Calculated properties

polar orthorhombic (Pca21) HfO2 with Cd on 6.25% of the cation sites and compensating vacancies on 3.12% of the O sites, stress-free, one quasi-random Hf30Cd2O62 cell by r2SCAN+rVV10 => ⟨Z*⟩ of Cd 2.45 e, ⟨Z*⟩ of Hf 5.16 e, ⟨Z*⟩ of O -2.57 e
polar o-ZrO2 with 3.12% of the cations replaced by Cd and 1.56% of the O sites left vacant as compensation, fully relaxed, single Zr31CdO63 SQS by r2SCAN+rVV10 => ⟨Z*⟩ of Cd 2.50 e, ⟨Z*⟩ of Zr 5.35 e, ⟨Z*⟩ of O -2.67 e
tetragonal P42/nmc HfO2 with Cd substituting 3.12% of the cation sites and charge-compensating vacancies on 1.56% of the O sites, fully relaxed, single Hf31CdO63 SQS by r2SCAN+rVV10 (remark: the cell is held, and may deform if free) => ⟨Z*⟩ of Cd 2.54 e, ⟨Z*⟩ of Hf 5.24 e, ⟨Z*⟩ of O -2.62 e